## Pt7Ag2 (space group P-31m), Co substituting for Pt (next to 6 Ag and 6 Pt), 1 in 21
DFT-PBEsol results
lattice parameter along the a axis: 4.777 Å
lattice constant c: 6.902 Å
mean distance between the dopant and its 12 nearest neighbours: 2.743 Å
relative variation of the volume per atom: -0.772 %

## Al₆Ge₅ (aluminum germanide) (space group R3̄c, No. 167), Cl incorporated on the Al sublattice, site fraction 1/24
DFT-r2SCAN results
lattice parameter along the a axis: 11.51 Å
lattice constant c: 11.69 Å
mean distance between the dopant and its 5 nearest neighbours: 2.911 Å
relative variation of the volume per atom: 1.156 %

## CaAu₂GeS₂Se₂ (space group C2, No. 5)
r2SCAN+D3(BJ) results
lattice parameter along the a axis: 10.71 Å
b: 7.031 Å
lattice constant c: 6.418 Å

## TiMo₃S₄Se₄ (space group P3m1, No. 156), Br incorporated on the S sublattice (site 1 of 4), site fraction 1/16
r2SCAN+D3(BJ) results
lattice parameter along the a axis: 3.280 Å
lattice constant c: 25.29 Å
mean distance between the dopant and its 3 nearest neighbours: 2.630 Å
relative variation of the volume per atom: 0.838 %